First-principles data

HSE06 ΔSCF on r²SCAN+rVV10 geometries gives a C atom (in C3H7Cl2Si; bonded to 2 H, C and Si) of reacted Si(nPr)Cl3 (split into C3H7Cl2Si (on O) and Cl (on Hf)) on non-crystalline HfO2 carrying 6.7 OH per nm² of surface (adsorbed at a surface density of 0.84 × 10¹⁴ per cm²) (remark: not checked against measurements; one small patch, and a learned potential made the glass; other products may be lower) a core-level C 1s binding-energy shift (relative to C bonded to 2 H, C and Si in gaseous Si(nPr)Cl3) of -1.68 eV.
DD-RSH-CAM gives an interstitial silicon atom (Si_{i}) in InAs (remark: a lower state may be missing; this method missed its lab check) a highest stable charge of 2 e and a lowest stable charge of 0.00 e.